Computed values

Ti(OMe)4 adsorbed on bare TiN(100) (molecularly adsorbed at 0.86 per nm²) was studied in r2SCAN+rVV10, where its shortest bond from adsorbate O to surface Ti equals 2.12 Å, its shortest bond from adsorbate Ti to surface N equals 1.89 Å and its largest change in Ti–O bond distance upon adsorption equals 0.182 Å.